Computed values

alpha-hafnium nitride iodide was studied in rev-vdW-DF2, where its V/N equals 23.9 A^3/atom.
Within PBE, tetragonal LaScSi in P4/nmm is found to have a magnetic moment per atom of 0.38 μ_B/atom.
monoclinic VNiPt6 in Pm was studied in r2SCAN, where its V/N equals 14.6 A^3/atom.
Within r2SCAN+rVV10, hexagonal In2Bi in P63/mmc is found to have a magnetic moment per atom of 0.00 μ_B/atom.
The (1 0 1) surface of tetragonal GdTiAs in I4/mmm was studied in learned potential, on a structure that it relaxed and DFT didn't, where its H adsorption energy from a machine-learned potential (structure relaxed with the same potential) equals -1.10 eV, its N adsorption energy from a machine-learned potential (structure relaxed with the same potential) equals -2.87 eV and its hydrogen adsorption energy minus nitrogen adsorption energy with structures relaxed and evaluated by a machine-learning potential equals 1.76 eV.
La4O4ICl3 in P4mm was studied in HSE06, where its computed Eg (direct) equals 4.82 eV.
triclinic Hg4Se3S5O28 in P1 was studied in HSE06+D3, where its computed Eg (direct) equals 3.94 eV, its density ρ equals 4.17 g/cm^3 and its E_hull (compound itself excluded from the hull) equals 79 meV/atom.
rhombohedral Hg2InTaO6 in R-3 was studied in r2SCAN with spin-orbit coupling, where its VBM spin splitting (r2SCAN) equals 0.000 meV, its Rashba parameter at the VBM (r2SCAN) equals 0.00 eV Å, its r2SCAN spin splitting at the conduction band minimum equals 0.000 meV, its r²SCAN conduction-band-edge Rashba constant equals 0.00 eV Å and its valley splitting at the valence band maximum (r2SCAN) equals 0.000 meV.
Within r2SCAN, rhombohedral La2PtGe in R-3m is found to have a magnetic moment per atom of 0.00 μ_B/atom.
Within HSE06, hexagonal Cs2TeF6 in P63mc is found to have a computed Eg (direct) of 5.67 eV.
Within r2SCAN+rVV10, the (1 1 1) surface of cubic Ba2Pt in Fm-3m is found to have a specific surface energy of 0.46 J/m2.
Within HSE06, fourfold vacancy beside Si in Y2O3 at Δμ(O) = −2 eV is found to have a trap depth Et for the first electron of 2.22 eV, a relaxation energy for the first trapped electron of 0.894 eV, an optical depth of the first trapped electron of 3.11 eV, an effective U of 0.904 eV and an EB of 0.752 eV.
tetragonal Cd3BeTe4 in I-42m was studied in HSE06, where its computed electronic band gap equals 2.00 eV.
tetragonal HfVCrGa4 in P4/nmm (compare: elements) was studied in RPBE, where its volume calculated with the RPBE functional equals 15.59 A^3/atom, its E_form (GGA-RPBE) equals -0.220 eV/atom and its RPBE max. site moment equals 0.77 Bohr magnetons.
hexagonal Y3CuAg2In3 in P-62m was studied in r2SCAN, where its computed electronic band gap equals 0.00 eV.
Within LDA, the AlGaIn2As4-on-AlGaAsSb stack (AlGaAsSb strain +0.25%, cation-first sequence) (remark: positive if it keeps its carrier in the second material) is found to have a valence-band lineup of 0.231 eV and a CBM offset of -0.328 eV.